Simulation summary

When a Zn atom (bonded to 4 O; 3.52 Å from the defect) at an O vacancy (charge 0; the missing O was bonded to 2 In and 2 Ga; nearest metals Ga at 1.6 Å, In at 2.0 Å, In at 2.2 Å, Ga at 2.2 Å and Zn at 3.5 Å) in amorphous oxide with a metal composition of In:Ga:Zn = 2:3:1 is calculated with DFT-r2SCAN (remark: not checked against measurements; a learned potential made the glass; with the core hole its sign may differ), the initial-state Zn 1s core-level shift (CLS) from the mean Zn binding energy in the defect-free film is -0.11 eV and the Zn 1s binding energy shift in the initial-state approximation, relative to the same atom without the defect is 0.03 eV.

We ran DFT-r2SCAN on a Zn atom (neighbours O at 1.91, 1.92 and 2.02 Å; H at 1.74 Å; nearest metal In at 3.12 Å; 1.74 Å from the defect) at an O vacancy with one H 3.8 Å away (charge -1; as H on metal; the missing O was bonded to 3 In and 1 Zn; the metals nearest to the vacant site are Zn at 1.8 Å, In at 1.8 Å, In at 2.2 Å, Zn at 2.9 Å and In at 3.2 Å) in amorphous In-Zn-O with In:Zn = 2:1 (remark: not checked against measurements; a learned potential made the glass; it may ionize in a larger cell; metals trap two of the electrons, and in HSE06 such forms are almost never as stable as charge +1; without the cell's charged background, about 0.2 eV higher per unit of positive charge; with the core hole its sign may differ) and found that its initial-state Zn 1s core-level shift (CLS) from the mean Zn binding energy in the defect-free film is 0.54 eV and its Zn 1s binding energy shift in the initial-state approximation, relative to the same atom without the defect is 0.46 eV.

We ran DFT-r2SCAN on a Zn atom (bonded to 3 O; 3.43 Å from the defect) at an O vacancy (charge 0; the missing O was bonded to 1 In and 3 Zn; nearest metals Zn at 1.8 Å, Zn at 1.9 Å, In at 2.2 Å, Zn at 2.8 Å and Zn at 3.4 Å) in amorphous In-Zn-O with In:Zn = 1:3 (remark: not checked against measurements; a learned potential made the glass; with the core hole its sign may differ) and found that its initial-state Zn 1s core-level shift (CLS) from the mean Zn binding energy in the defect-free film is 0.99 eV and its Zn 1s binding energy shift in the initial-state approximation, relative to the same atom without the defect is 0.05 eV.

We ran DFT-r2SCAN on a Zn atom (bonded to 4 O; 3.88 Å from the defect) at interstitial H (charge -1; as H on metal; nearest metals Ga at 1.6 Å, Zn at 2.9 Å, Zn at 3.1 Å, Ga at 3.2 Å and Zn at 3.4 Å) in amorphous Ga-Zn-O with Ga:Zn = 1:2 (remark: not checked against measurements; a learned potential made the glass; usually not the lowest form at this charge; without the cell's charged background, about 0.2 eV higher per unit of positive charge; with the core hole its sign may differ) and found that its initial-state Zn 1s core-level shift (CLS) from the mean Zn binding energy in the defect-free film is -0.57 eV and its Zn 1s binding energy shift in the initial-state approximation, relative to the same atom without the defect is -0.07 eV.

When a Zn atom (bonded to 4 O; 3.80 Å from the defect) at an O vacancy (charge 0; the missing O was bonded to 2 Ga and 1 Zn; nearest metals Ga at 1.5 Å, Ga at 1.7 Å, Ga at 3.5 Å, Ga at 3.6 Å and Zn at 3.6 Å) in amorphous Ga-Zn-O with Ga:Zn = 1:1 is calculated with DFT-r2SCAN (remark: not checked against measurements; a learned potential made the glass; includes a lasting rearrangement of the glass; with the core hole its sign may differ), the initial-state Zn 1s core-level shift (CLS) from the mean Zn binding energy in the defect-free film is 0.30 eV and the Zn 1s binding energy shift in the initial-state approximation, relative to the same atom without the defect is 0.09 eV.

We ran DFT-r2SCAN on a Zn atom (bonded to 4 O; 2.37 Å from the defect) at interstitial H (charge +1; as a hydroxyl; nearest metals Zn at 2.4 Å, Zn at 2.4 Å, Zn at 2.5 Å, Zn at 2.6 Å and In at 2.6 Å) in amorphous In-Zn-O with In:Zn = 1:2 (remark: not checked against measurements; a learned potential made the glass; without the cell's charged background, about 0.2 eV higher per unit of positive charge; with the core hole its sign may differ) and found that its initial-state Zn 1s core-level shift (CLS) from the mean Zn binding energy in the defect-free film is 0.08 eV and its Zn 1s binding energy shift in the initial-state approximation, relative to the same atom without the defect is 0.13 eV.

When a Zn atom (bonded to 4 O; 3.83 Å from the defect) at interstitial H (charge -1; as H on metal; nearest metals In at 1.9 Å, In at 2.0 Å, In at 3.0 Å, Zn at 3.5 Å and Zn at 3.6 Å) in amorphous oxide with a metal composition of In:Ga:Zn = 2:1:3 is calculated with DFT-r2SCAN (remark: not checked against measurements; a learned potential made the glass; usually not the lowest form at this charge; includes a lasting rearrangement of the glass; without the cell's charged background, about 0.2 eV higher per unit of positive charge; with the core hole its sign may differ), the initial-state Zn 1s core-level shift (CLS) from the mean Zn binding energy in the defect-free film is 0.27 eV and the Zn 1s binding energy shift in the initial-state approximation, relative to the same atom without the defect is 0.12 eV.

When a Zn atom (bonded to 5 O; 2.68 Å from the defect) at an O vacancy (charge +2; the missing O was bonded to 2 In and 2 Zn; nearest metals In at 2.4 Å, In at 2.7 Å, Zn at 2.7 Å, Zn at 2.7 Å and Zn at 2.7 Å) in amorphous In-Zn-O with In:Zn = 1:1 is calculated with DFT-r2SCAN (remark: not checked against measurements; a learned potential made the glass; without the cell's charged background, about 0.2 eV higher per unit of positive charge; with the core hole its sign may differ), the initial-state Zn 1s core-level shift (CLS) from the mean Zn binding energy in the defect-free film is 0.00 eV and the Zn 1s binding energy shift in the initial-state approximation, relative to the same atom without the defect is 0.08 eV.

We ran DFT-r2SCAN on a Zn atom (bonded to 4 O; 3.64 Å from the defect) at an O vacancy (charge +2; the missing O was bonded to 1 Ga and 2 Zn; nearest metals Zn at 2.0 Å, Zn at 2.7 Å, Ga at 2.7 Å, Zn at 2.8 Å and Zn at 3.0 Å) in amorphous Ga-Zn-O with Ga:Zn = 1:5 (remark: not checked against measurements; a learned potential made the glass; includes a lasting rearrangement of the glass; without the cell's charged background, about 0.2 eV higher per unit of positive charge; with the core hole its sign may differ) and found that its initial-state Zn 1s core-level shift (CLS) from the mean Zn binding energy in the defect-free film is 0.22 eV and its Zn 1s binding energy shift in the initial-state approximation, relative to the same atom without the defect is 0.02 eV.

We ran DFT-r2SCAN on a Zn atom (bonded to 4 O; to 5 O without the defect; 2.79 Å from the defect) at an O vacancy (charge +2; the missing O was bonded to 2 Ga and 1 Zn; nearest metals Ga at 2.1 Å, Zn at 2.1 Å, Ga at 2.5 Å, Zn at 2.8 Å and Ga at 3.1 Å) in amorphous Ga-Zn-O with Ga:Zn = 2:1 (remark: not checked against measurements; a learned potential made the glass; includes a lasting rearrangement of the glass; without the cell's charged background, about 0.2 eV higher per unit of positive charge; with the core hole its sign may differ) and found that its initial-state Zn 1s core-level shift (CLS) from the mean Zn binding energy in the defect-free film is 0.08 eV and its Zn 1s binding energy shift in the initial-state approximation, relative to the same atom without the defect is 0.21 eV.

We ran DFT-r2SCAN on a Zn atom (bonded to 4 O; 3.79 Å from the defect) at interstitial H (charge -1; as H on metal; nearest metals Zn at 1.7 Å, Zn at 1.7 Å, Zn at 1.7 Å, Zn at 3.3 Å and Zn at 3.4 Å) in amorphous In-Zn-O with In:Zn = 1:5 (remark: not checked against measurements; a learned potential made the glass; usually not the lowest form at this charge; without the cell's charged background, about 0.2 eV higher per unit of positive charge; with the core hole its sign may differ) and found that its initial-state Zn 1s core-level shift (CLS) from the mean Zn binding energy in the defect-free film is -0.01 eV and its Zn 1s binding energy shift in the initial-state approximation, relative to the same atom without the defect is 0.02 eV.

We ran DFT-r2SCAN on a Zn atom (bonded to 4 O; 3.84 Å from the defect) at an O vacancy holding one H (charge +1; as H on metal; the missing O was bonded to 1 In and 2 Ga; nearest metals Ga at 1.6 Å, Ga at 2.8 Å, In at 2.8 Å, In at 2.9 Å and Zn at 3.2 Å) in amorphous oxide with a metal composition of In:Ga:Zn = 1:2:1 (remark: not checked against measurements; a learned potential made the glass; without the cell's charged background, about 0.2 eV higher per unit of positive charge; with the core hole its sign may differ) and found that its initial-state Zn 1s core-level shift (CLS) from the mean Zn binding energy in the defect-free film is 0.11 eV and its Zn 1s binding energy shift in the initial-state approximation, relative to the same atom without the defect is -0.02 eV.

We ran DFT-r2SCAN on a Zn atom (bonded to 3 O and 1 H; to 4 O without the defect; 2.03 Å from the defect) at an O vacancy holding one H (charge +1; as H on metal; the missing O was bonded to 1 Ga and 3 Zn; nearest metals Ga at 1.8 Å, Zn at 2.0 Å, Zn at 2.3 Å, Zn at 2.8 Å and Ga at 3.4 Å) in amorphous oxide with a metal composition of In:Ga:Zn = 1:3:6 (remark: not checked against measurements; a learned potential made the glass; without the cell's charged background, about 0.2 eV higher per unit of positive charge; with the core hole its sign may differ) and found that its initial-state Zn 1s core-level shift (CLS) from the mean Zn binding energy in the defect-free film is 0.66 eV and its Zn 1s binding energy shift in the initial-state approximation, relative to the same atom without the defect is 0.68 eV.

When a Zn atom (bonded to 4 O; 3.66 Å from the defect) at an O vacancy holding one H (charge +1; as H on metal; the missing O was bonded to 3 In and 1 Zn; nearest metals Zn at 2.0 Å, In at 2.3 Å, In at 2.4 Å, In at 2.8 Å and In at 2.8 Å) in amorphous oxide with a metal composition of In:Ga:Zn = 5:1:6 is calculated with DFT-r2SCAN (remark: not checked against measurements; a learned potential made the glass; without the cell's charged background, about 0.2 eV higher per unit of positive charge; with the core hole its sign may differ), the initial-state Zn 1s core-level shift (CLS) from the mean Zn binding energy in the defect-free film is 0.36 eV and the Zn 1s binding energy shift in the initial-state approximation, relative to the same atom without the defect is -0.05 eV.

We ran DFT-r2SCAN on a Zn atom (bonded to 4 O; 3.14 Å from the defect) at interstitial H (charge +1; as a hydroxyl; nearest metals Zn at 2.3 Å, Zn at 2.5 Å, Zn at 2.8 Å, Ga at 3.1 Å and Zn at 3.1 Å) in amorphous oxide with a metal composition of In:Ga:Zn = 3:1:2 (remark: not checked against measurements; a learned potential made the glass; without the cell's charged background, about 0.2 eV higher per unit of positive charge; with the core hole its sign may differ) and found that its initial-state Zn 1s core-level shift (CLS) from the mean Zn binding energy in the defect-free film is 0.45 eV and its Zn 1s binding energy shift in the initial-state approximation, relative to the same atom without the defect is 0.03 eV.

When a Zn atom (bonded to 4 O; 2.73 Å from the defect) at an O vacancy (charge 0; the missing O was bonded to 2 Ga; nearest metals Ga at 1.7 Å, Ga at 1.7 Å, Zn at 2.7 Å, Ga at 2.9 Å and Zn at 3.1 Å) in amorphous oxide with a metal composition of In:Ga:Zn = 1:4:1 is calculated with DFT-r2SCAN (remark: not checked against measurements; a learned potential made the glass; with the core hole its sign may differ), the initial-state Zn 1s core-level shift (CLS) from the mean Zn binding energy in the defect-free film is 0.56 eV and the Zn 1s binding energy shift in the initial-state approximation, relative to the same atom without the defect is 0.28 eV.

We ran DFT-r2SCAN on a Zn atom (bonded to 4 O; 3.38 Å from the defect) at an O vacancy (charge 0; the missing O was bonded to 1 In, 1 Ga and 2 Zn; nearest metals Zn at 1.8 Å, In at 1.9 Å, Zn at 1.9 Å, Ga at 2.5 Å and Zn at 3.4 Å) in amorphous In-Ga-Zn oxide (In:Ga:Zn = 1:1:2) (remark: not checked against measurements; a learned potential made the glass; with the core hole its sign may differ) and found that its initial-state Zn 1s core-level shift (CLS) from the mean Zn binding energy in the defect-free film is 0.27 eV and its Zn 1s binding energy shift in the initial-state approximation, relative to the same atom without the defect is 0.13 eV.

We ran DFT-r2SCAN on a Zn atom (bonded to 4 O; 2.78 Å from the defect) at an O vacancy (charge +2; the missing O was bonded to 2 In and 2 Zn; nearest metals In at 2.1 Å, Zn at 2.4 Å, In at 2.6 Å, Zn at 2.8 Å and Zn at 2.8 Å) in amorphous oxide with a metal composition of In:Ga:Zn = 5:1:3 (remark: not checked against measurements; a learned potential made the glass; includes a lasting rearrangement of the glass; without the cell's charged background, about 0.2 eV higher per unit of positive charge; with the core hole its sign may differ) and found that its initial-state Zn 1s core-level shift (CLS) from the mean Zn binding energy in the defect-free film is 0.02 eV and its Zn 1s binding energy shift in the initial-state approximation, relative to the same atom without the defect is -0.02 eV.

When a Zn atom (bonded to 4 O; 3.88 Å from the defect) at an O vacancy (charge 0; the missing O was bonded to 1 In, 2 Ga and 1 Zn; nearest metals In at 1.6 Å, Ga at 2.0 Å, Zn at 2.1 Å, Ga at 2.2 Å and Zn at 3.6 Å) in amorphous oxide with a metal composition of In:Ga:Zn = 1:3:2 is calculated with DFT-r2SCAN (remark: not checked against measurements; a learned potential made the glass; with the core hole its sign may differ), the initial-state Zn 1s core-level shift (CLS) from the mean Zn binding energy in the defect-free film is -0.51 eV and the Zn 1s binding energy shift in the initial-state approximation, relative to the same atom without the defect is -0.07 eV.

We ran DFT-r2SCAN on a Zn atom (bonded to 4 O; 3.54 Å from the defect) at an O vacancy holding one H (charge -1; as H on metal; the missing O was bonded to 1 In, 1 Ga and 1 Zn; nearest metals Ga at 1.8 Å, Zn at 1.9 Å, Zn at 2.5 Å, In at 2.7 Å and Ga at 3.6 Å) in amorphous oxide with a metal composition of In:Ga:Zn = 2:1:2 (remark: not checked against measurements; a learned potential made the glass; it may ionize in a larger cell; metals trap two of the electrons, and in HSE06 such forms are almost never as stable as charge +1; without the cell's charged background, about 0.2 eV higher per unit of positive charge; with the core hole its sign may differ) and found that its initial-state Zn 1s core-level shift (CLS) from the mean Zn binding energy in the defect-free film is -0.10 eV and its Zn 1s binding energy shift in the initial-state approximation, relative to the same atom without the defect is 0.01 eV.

When a Zn atom (with a share of the trapped electrons; neighbours O at 1.89 and 1.95 Å; nearest metal Zn at 2.56 Å; 1.77 Å from the defect) at an O vacancy with one H 3.7 Å away (charge -1; as H on metal; the missing O was bonded to 1 In and 2 Zn; the metals nearest to the vacant site are In at 1.7 Å, Zn at 1.8 Å, Zn at 1.9 Å, Zn at 2.5 Å and Zn at 3.2 Å) in low-density non-crystalline InGaZnO4 (mass density 5.24 g/cm³) is calculated with DFT-r2SCAN (remark: not checked against measurements; a learned potential made the glass; metals trap two of the electrons, and in HSE06 such forms are almost never as stable as charge +1; without the cell's charged background, about 0.2 eV higher per unit of positive charge; with the core hole its sign may differ), the initial-state Zn 1s core-level shift (CLS) from the mean Zn binding energy in the defect-free film is 0.95 eV and the Zn 1s binding energy shift in the initial-state approximation, relative to the same atom without the defect is 0.95 eV.

When a Zn atom (bonded to 4 O; 3.06 Å from the defect) at an O vacancy with one H 3.6 Å away (charge -1; as H on metal; the missing O was bonded to 3 In; the metals nearest to the vacant site are Ga at 1.7 Å, In at 1.7 Å, In at 2.3 Å, In at 3.1 Å and In at 3.1 Å) in amorphous oxide with a metal composition of In:Ga:Zn = 3:1:1 is calculated with DFT-r2SCAN (remark: not checked against measurements; a learned potential made the glass; it may ionize in a larger cell; metals trap two of the electrons, and in HSE06 such forms are almost never as stable as charge +1; without the cell's charged background, about 0.2 eV higher per unit of positive charge; with the core hole its sign may differ), the initial-state Zn 1s core-level shift (CLS) from the mean Zn binding energy in the defect-free film is -0.25 eV and the Zn 1s binding energy shift in the initial-state approximation, relative to the same atom without the defect is 0.23 eV.

When a Zn atom (bonded to 4 O; 2.57 Å from the defect) at interstitial H (charge +1; as a hydroxyl; nearest metals Ga at 2.4 Å, Zn at 2.4 Å, Zn at 2.6 Å, In at 2.6 Å and In at 2.7 Å) in amorphous oxide with a metal composition of In:Ga:Zn = 3:2:1 is calculated with DFT-r2SCAN (remark: not checked against measurements; a learned potential made the glass; without the cell's charged background, about 0.2 eV higher per unit of positive charge; with the core hole its sign may differ), the initial-state Zn 1s core-level shift (CLS) from the mean Zn binding energy in the defect-free film is 0.41 eV and the Zn 1s binding energy shift in the initial-state approximation, relative to the same atom without the defect is 0.04 eV.

We ran DFT-r2SCAN on a Zn atom (bonded to 5 O; to 4 O without the defect; 3.37 Å from the defect) at an O vacancy holding two H (charge 0; as two H on metals; the missing O was bonded to 3 In; nearest metals In at 1.8 Å, In at 2.3 Å, In at 2.4 Å, In at 3.1 Å and In at 3.3 Å) in amorphous In-Zn-O with In:Zn = 5:1 (remark: not checked against measurements; a learned potential made the glass; with the core hole its sign may differ) and found that its initial-state Zn 1s core-level shift (CLS) from the mean Zn binding energy in the defect-free film is -0.01 eV and its Zn 1s binding energy shift in the initial-state approximation, relative to the same atom without the defect is -0.04 eV.

We ran DFT-r2SCAN on a Zn atom (bonded to 5 O; 3.45 Å from the defect) at interstitial H (charge -1; as H on metal; nearest metals Zn at 1.7 Å, In at 2.0 Å, Zn at 2.8 Å, In at 3.3 Å and Zn at 3.4 Å) in amorphous oxide with a metal composition of In:Ga:Zn = 1:1:4 (remark: not checked against measurements; a learned potential made the glass; usually not the lowest form at this charge; without the cell's charged background, about 0.2 eV higher per unit of positive charge; with the core hole its sign may differ) and found that its initial-state Zn 1s core-level shift (CLS) from the mean Zn binding energy in the defect-free film is 0.16 eV and its Zn 1s binding energy shift in the initial-state approximation, relative to the same atom without the defect is 0.00 eV.